Simulation summary

Task: estimate the r2SCAN+rVV10 result for the band of the bend of CH bonded to two C and Hf (mixed with the bend of OH bonded to Si; skeletal bend at CH bonded to two C and Hf; the 5th highest in wavenumber of 5 such; 9 modes per cell) at the reacting site after the step O-Hf(C5H5)2Cl* + H2O → O-Hf(C5H5)2(OH)* + HCl (earlier: HfCp2Cl2 binds at O-H and loses Cl as HCl) on α-cristobalite SiO2(101) with 4.9 single silanols per nm² (1.6 nm² cell) (remark: such values missed their lab check in r2SCAN+rVV10; the product may have lower forms).
Answer: intensity-weighted band center in the harmonic approximation 840 cm^-1 and harmonic wavenumber with deuterium substituted for hydrogen 661 cm^-1